{"compound": "Sr3NbRu2O9", "space_group": "Cmmm", "method": "MACE-MPA-0 (machine-learned potential)", "V/N [Å³/atom]": 13.0}